crystal & system & functional & remark & E$_{CBM}$ - E(0/−2) [eV] \\
\hline
O interstitial in amorphous InGaZnO$_{4}$ & site with a peroxide configuration at q = 0, O–Ga = 1.94 Å and O–In = 2.21 Å on one O, O–In = 2.10 Å and O–Zn = 2.17 Å on the other & HSE06 & a learned potential made the glass; not checked against measurements, and a related check on crystals missed; the RPA puts such levels lower in energy; one site in one model & 1.25 \\